Calculated properties

| formula | symmetry | case | theory | remark | result |
|---|---|---|---|---|---|
| α-alumina | R-3c, #167 | nearest-neighbor Y_Al–C_O pair, charge 0, spin 1, about C1 symmetry, nucleus: O with 4 Al at 1.85 to 1.99 Å, 2.63 Å from the atom with the most spin | HSE | - | p-projected spin magnetization within the atom's PAW sphere 0.037 electrons |
| baddeleyite-type hafnium oxide | - | vanadium substitutional on Hf, charge -1, spin 1, about C1 symmetry, nucleus: O with 2 Hf at 2.02 to 2.08 Å and 1 V at 2.05 Å, 2.05 Å from the atom with the most spin | HSE | - | p-projected spin magnetization within the atom's PAW sphere 0.004 electrons |
| rock-salt magnesium oxide | - | nearest-neighbor Ga_Mg–B_Mg pair, charge +1, spin 1/2, about Cs symmetry, nucleus: O with 1 Ga at 1.96 Å and 4 Mg at 1.99 to 2.12 Å, 2.76 Å from the atom with the most spin, mean of 2 alike | HSE | this charge is never the stable one | p-projected spin magnetization within the atom's PAW sphere 0.020 electrons |
| HfZrO4 | Pc | Al on Hf's site next to F on O's site, polar orthorhombic phase, Hf and Zr in alternate (001) planes, charge -1, spin 1/2, on the O site with 2 Hf and 1 Zr at a mean 2.11 Å, about C1 symmetry, nucleus: O with 2 Hf at 2.03 to 2.16 Å and 1 Zr at 2.12 Å, 3.51 Å from the atom with the most spin | HSE | - | p-projected spin magnetization within the atom's PAW sphere 0.015 electrons |
| cubic yttrium oxide | - | nearest-neighbor O_i–O_i pair, charge +1, spin 1/2, about C1 symmetry, nucleus: O with 1 O at 1.32 Å and 3 Y at 2.33 to 2.64 Å, 1.32 Å from the atom with the most spin | HSE | - | p-projected spin magnetization within the atom's PAW sphere 0.305 electrons |
| β-silicon nitride | - | nearest-neighbor Hf_Si–Ge_Si pair, charge -1, spin 1/2, about C1 symmetry, nucleus: N with 3 Si at 1.72 to 1.76 Å, 3.18 Å from the atom with the most spin | HSE | this charge is never the stable one | p-projected spin magnetization within the atom's PAW sphere 0.020 electrons |
| α-quartz silica | P3_221, #154 | nearest-neighbor S_O–Al_Si pair, charge 0, spin 1/2, about C1 symmetry, nucleus: O with 2 Si at 1.61 to 1.62 Å, 3.36 Å from the atom with the most spin | HSE | - | p-projected spin magnetization within the atom's PAW sphere 0.006 electrons |
| argutite (germanium dioxide) | - | nearest-neighbor V_O–V_O pair, charge +1, spin 1/2, about C2h symmetry, nucleus: O with 3 Ge at 1.87 to 1.88 Å, 4.36 Å from the atom with the most spin, mean of 4 alike | HSE | - | p-projected spin magnetization within the atom's PAW sphere 0.003 electrons |
| hexagonal gallium nitride | - | nearest-neighbor Fe_Ga–F_N pair, charge +1, spin 2, about Cs symmetry, nucleus: N with 3 Ga at 1.91 to 1.94 Å and 1 Fe at 1.95 Å, 1.95 Å from the atom with the most spin | HSE | - | p-projected spin magnetization within the atom's PAW sphere 0.043 electrons |
| beta-gallium oxide | C2/m, #12 | nearest-neighbor S_O–Fe_Ga pair, charge 0, spin 5/2, on the O site with 3 Ga at a mean 1.91 Å and the Ga site with 6 O at a mean 2.00 Å, about C1 symmetry, nucleus: O with 3 Ga at 1.86 to 2.10 Å and 1 Fe at 2.15 Å, 2.15 Å from the atom with the most spin | HSE | - | p-projected spin magnetization within the atom's PAW sphere 0.056 electrons |
| zircon (ZrSiO4) | - | nearest-neighbor V_O–N_O pair, charge 0, spin 1/2, about Cs symmetry, nucleus: O with 1 Si at 1.63 Å and 2 Zr at 2.13 to 2.26 Å, 1.63 Å from the atom with the most spin, mean of 2 alike | HSE | this charge is never the stable one | p-projected spin magnetization within the atom's PAW sphere 0.030 electrons |
| sinoite (disilicon dinitride oxide) | - | nearest-neighbor Al_Si–Al_Si pair, charge +1, spin 3/2, about C1 symmetry, nucleus: N with 2 Si at 1.77 to 1.78 Å and 1 Al at 1.89 Å, 2.91 Å from the atom with the most spin | HSE | - | p-projected spin magnetization within the atom's PAW sphere 0.483 electrons |
| wurtzite AlN | P63mc | Li on Al's site, charge 0, spin 1, about Cs symmetry, nucleus: N with 3 Al at 1.89 to 1.91 Å and 1 Li at 2.20 Å, with the most spin, mean of 2 alike | HSE | - | p-projected spin magnetization within the atom's PAW sphere 0.483 electrons |
| hexagonal boron nitride | - | nearest-neighbor V_N–Mg_B pair, at the measured lattice, charge -1, spin 1/2, about Cs symmetry, nucleus: N with 3 B at 1.44 to 1.45 Å, 3.48 Å from the atom with the most spin, mean of 2 alike | HSE | - | p-projected spin magnetization within the atom's PAW sphere 0.006 electrons |
| anatase titanium dioxide | I4_1/amd, #141 | nearest-neighbor H_i–Al_Ti pair, charge +1, spin 1/2, about Cs symmetry, nucleus: Ti with 6 O at 1.85 to 2.08 Å, 2.08 Å from the atom with the most spin | HSE | a lower, rearranged state exists | p-projected spin magnetization within the atom's PAW sphere -0.003 electrons; d-projected spin magnetization within the atom's PAW sphere -0.021 electrons |
| wurtzite ZnO | P63mc | N on O's site next to Na on Zn's site, charge +2, spin 1, about C1 symmetry, nucleus: O with 4 Zn at 1.92 to 1.98 Å, 2.96 Å from the atom with the most spin | HSE | - | p-projected spin magnetization within the atom's PAW sphere 0.014 electrons |